DFT results

| compound | case | functional | remark | result |
|---|---|---|---|---|
| Pca2_1 ZrO2 (001) slab in vacuum (6 cation layers) | polar axis along c, 1×2 supercell (53 Å²) with 2 OH⁻ adsorbed on the positive surface and 2 H⁺ on the negative surface, 1 Ba substituting for Zr and 1 oxygen vacancy, dopants in the outermost cation layer of the negative polar surface | r2SCAN+rVV10 | not checked against measurements; includes a lasting rearrangement of the host; sensitive to the arrangement of H | ΔE_vac(doped) − ΔE_vac(undoped) with ΔE_vac taken as positive minus negative polar face -0.57 eV |
| Pca2_1 ZrO2 (001) slab in vacuum (6 cation layers) | polar axis c, 1×2 cell, with 2 × (OH⁻ added on the positive face and H⁺ added on the negative face), doped with 1 La for Zr and 1 interstitial H per 53 Å² cell, dopants in the middle layers | r2SCAN on r2SCAN+rVV10 geometries | not checked against measurements; includes a rearrangement of a face; sensitive to the arrangement of H; its sign can depend on which middle layer the dopants took | ΔE_vac(doped) − ΔE_vac(undoped) with ΔE_vac taken as positive minus negative polar face -1.05 eV |
| a free-standing (101) film of 6 cation layers cut from tetragonal (P42/nmc) HfO2 | indexed on a 3.6 × 3.6 × 5.2 Å cell, with 2 H2O taken up on each face, doped with 2 Gd for Hf and 1 O vacancy per 45 Å² cell, dopants in the middle layers | r2SCAN on r2SCAN+rVV10 geometries | not checked against measurements; the doped film is only metastable; sensitive to the arrangement of H; its sign can depend on which middle layer the dopants took | dopant-induced change in the vacuum energy difference across the slab (surface with higher E_vac before doping minus the opposite surface) 0.84 eV |
| unsupported 6-cation-layer Hf0.5Zr0.5O2 (101) slab cleaved from the tetragonal P42/nmc phase | indexed on a 3.6 × 3.6 × 5.2 Å cell, Hf and Zr in alternate planes, with 2 H2O taken up on each face, doped with 1 Ti for Hf per 45 Å² cell, dopants in the middle layers | r2SCAN+rVV10 | not checked against measurements; the doped film is only metastable; sensitive to the arrangement of H; its sign can depend on which middle layer the dopants took | dopant-induced change in the vacuum energy difference across the slab (surface with higher E_vac before doping minus the opposite surface) -0.02 eV |
| a free-standing (101) film of 6 cation layers cut from tetragonal (P42/nmc) Hf0.5Zr0.5O2 | indexed on a 3.6 × 3.6 × 5.2 Å cell, Hf and Zr in alternate planes, with 2 H2O taken up on each face, doped with 2 Y for Hf and 1 O vacancy per 45 Å² cell, dopants in the middle layers | r2SCAN on r2SCAN+rVV10 geometries | not checked against measurements; sensitive to the arrangement of H; its sign can depend on which middle layer the dopants took | dopant-induced change in the vacuum energy difference across the slab (surface with higher E_vac before doping minus the opposite surface) 0.25 eV |
| unsupported (-111) nanosheet comprising 6 cationic layers of m-ZrO2 (P21/c) | 2 H2O per side, doping 2 Al_Zr and 1 V_O per 44 Å² cell, dopants in the cation layer under the surface one | LDA on r2SCAN+rVV10 geometries | not checked against measurements; sensitive to the arrangement of H | change in vacuum-level discontinuity on dopant incorporation (surface near the dopants minus remote surface) -0.31 eV |
| Pca2_1 Hf0.5Zr0.5O2 (001) slab in vacuum (6 cation layers) | polar c axis, alternate Hf and Zr layers, 1 × 2 in-plane cell, OH⁻/H⁺ passivation (2 of each, OH⁻ on the positive face, H⁺ on the negative face), 2 Lu-for-Hf substitution and 1 O vacancy per 53 Å² cell, dopants in the middle of the film | r2SCAN on r2SCAN+rVV10 geometries | not checked against measurements; includes a rearrangement of a face; sensitive to the arrangement of H; its sign can depend on which middle layer the dopants took | ΔE_vac(doped) − ΔE_vac(undoped) with ΔE_vac taken as positive minus negative polar face -1.21 eV |